Simulation summary

TlTaO$_3$ (R3m); r²SCAN; volume: 13 Å³/atom
La$_2$ThMnO (P4/mmm); r²SCAN; volume: 25 Å³/atom
Ra2AlSeBr5 (Cc); r²SCAN+rVV10; density: 5.03 g/cm³; energy above competing phases: 86 meV/atom; cohesive energy: 3.87 eV/atom
NaMoH$_5$ (P4/nmm); PBE; volume: 8 Å³/atom
RbAuI3 (C2/m); r²SCAN+rVV10; shear modulus: 5 GPa; Young's modulus: 14 GPa
LaAcCr$_2$O$_6$ (P4$_2$/mnm); r²SCAN+rVV10; energy of formation: -3.2 eV/atom
LiGd$_2$VO$_6$ (P2$_1$/c); PBE; calculated band gap: 1.9 eV
Li$_3$PS$_4$ (Pmc2$_1$); r²SCAN; energy of formation: -1.1 eV/atom
CsICl (I4/mmm); r²SCAN with spin-orbit coupling; band gap with spin-orbit coupling in r2SCAN: 2.19 eV
Bi$_3$Ni$_2$TaO$_9$ (P2$_1$2$_1$2$_1$); r²SCAN+U; energy of formation: -1.8 eV/atom
Cs$_2$NiO$_2$ (I4/mmm); r²SCAN+rVV10; density: 4.65 g/cm³; energy above competing phases: -30 meV/atom; cohesive energy: 3.78 eV/atom
BaTaO$_2$F$_3$ (P2$_1$); r²SCAN+rVV10; bulk modulus: 56 GPa
RbV$_2$HTe$_2$ (P4/mmm); r²SCAN+rVV10; density: 5.29 g/cm³; cohesive energy: 3.76 eV/atom
Mn$_2$Fe$_3$Ti$_3$O$_{12}$ (P1); r²SCAN+U; magnetisation: 0.00 T; lead of parallel spins over the best other order: -79 meV per magnetic atom
double perovskite Cs₂TlAgBr₆; r²SCAN; density: 5.06 g/cm³; energy above competing phases: -17 meV/atom; cohesive energy: 2.65 eV/atom; states at Fermi level: 0.15 per eV per atom
Bi2GaTe2Br5 (P-1); r²SCAN+rVV10; density: 5.80 g/cm³; energy above competing phases: 10 meV/atom; cohesive energy: 2.74 eV/atom
NaSiH$_3$ (R3m); PBE; energy of formation: 0.0 eV/atom
ReSbTe (C2/m); r²SCAN+rVV10; energy of formation: 0.1 eV/atom
NaBaPdH$_3$ (P6$_3$/mmc); PBE; net moment: 0.0 μB/atom
NaLuW$_2$O$_8$ (I$\bar{4}$); DD-r²SCANH with spin-orbit coupling; excess of the least direct gap over the band gap by DD-r2SCANH: 0.00 eV
LaAuAl (Cmc2$_1$); r²SCAN; volume: 24 Å³/atom
TaRuP (F$\bar{4}$3m); r²SCAN; energy of formation: -0.6 eV/atom
LiAlS$_2$ (Pna2$_1$); r²SCAN; density: 2.05 g/cm³; energy above competing phases: -90 meV/atom; cohesive energy: 4.24 eV/atom
Ca2NiOsO6 (P21/c); PBE; density: 6.13 g/cm³; energy above competing phases: 13 meV/atom; cohesive energy: 5.39 eV/atom; states at Fermi level: 0.45 per eV per atom